We ran HSE06-D3(BJ)//r²SCAN+rVV10 on a neutral N atom on Si's site in SiC (4H polytype, (0001) face, H-covered) (lateral cell size 0.98 nm²) (remark: r2SCAN+rVV10 missed its lab check; includes a rearrangement of the surface; the dopant has lost some of that site's bonds) and found that its segregation energy from the fifth atomic layer to the top atomic layer (negative if favourable) is -2.21 eV and its segregation energy from the fifth atomic layer to the third atomic layer (negative if favourable) is -0.31 eV.
We ran r²SCAN+rVV10 on a neutral Si atom on Ga's site in clean GaN(11-20) (1.14 nm² cell) (remark: this method missed its lab check; the reference has a trapped carrier, so it depends on that one's depth) and found that its segregation energy from the fifth atomic layer to the top atomic layer (negative if favourable) is -0.70 eV, its segregation energy from the fifth atomic layer to the second atomic layer (negative if favourable) is -0.72 eV, its segregation energy from the fifth to the third atomic layer (negative if favorable) is -0.39 eV and its segregation energy from the fifth atomic layer to the fourth atomic layer (negative if favourable) is -0.18 eV.
We ran r²SCAN+rVV10 on a neutral Sn atom on Si's site in SiC (4H polytype, (11-20) face, H-covered) (lateral cell size 1.07 nm²) (remark: this method missed its lab check) and found that its segregation energy from the fifth atomic layer to the top atomic layer (negative if favourable) is -0.77 eV, its segregation energy from the fifth atomic layer to the second atomic layer (negative if favourable) is -0.22 eV, its segregation energy from the fifth atomic layer to the third atomic layer (negative if favourable) is -0.07 eV and its segregation energy from the fifth atomic layer to the fourth atomic layer (negative if favourable) is -0.01 eV.
When a neutral Ge atom on Si's site in H-covered 4H-SiC(0001) (0.98 nm² cell) is calculated with r²SCAN+rVV10 (remark: this method missed its lab check), the segregation energy from the fifth atomic layer to the top atomic layer (negative if favourable) is -0.20 eV and the segregation energy from the fifth to the third atomic layer (negative if favorable) is 0.01 eV.
When a neutral B atom on C's site in 4H-SiC (11-20) surface with all dangling bonds capped by H (lateral cell area of 1.07 nm²) is calculated with RPBE//r²SCAN+rVV10 (remark: r2SCAN+rVV10 missed its lab check), the segregation energy from the fifth atomic layer to the top atomic layer (negative if favourable) is -0.11 eV, the segregation energy from the fifth atomic layer to the second atomic layer (negative if favourable) is -0.01 eV, the segregation energy from the fifth to the third atomic layer (negative if favorable) is 0.01 eV, the segregation energy from the fifth atomic layer to the fourth atomic layer (negative if favourable) is -0.01 eV and the segregation energy from the fifth atomic layer to the top atomic layer, with that site's H gone to the gas as ½ H2 (negative if favourable) is 0.26 eV.
We ran HSE06-D3(BJ)//r²SCAN+rVV10 on a neutral In atom on Ga's site in bare A face of GaAs(111) reconstructed with 2×2 periodicity (lateral cell area of 1.66 nm²) (remark: r2SCAN+rVV10 missed its lab check) and found that its segregation energy from the fifth atomic layer to the top atomic layer (negative if favourable) is -0.14 eV and its segregation energy from the fifth to the third atomic layer (negative if favorable) is -0.09 eV.
When a neutral O atom on N's site in clean GaN(11-20) surface (lateral cell area of 1.14 nm²) is calculated with HSE06-D3(BJ)//r²SCAN+rVV10 (remark: r2SCAN+rVV10 missed its lab check; its electronic state is in doubt; may include the trapping of the dopant's carrier), the segregation energy from the fifth atomic layer to the top atomic layer (negative if favourable) is -1.62 eV, the segregation energy from the fifth to the third atomic layer (negative if favorable) is -0.45 eV and the segregation energy from the fifth atomic layer to the fourth atomic layer (negative if favourable) is -0.25 eV.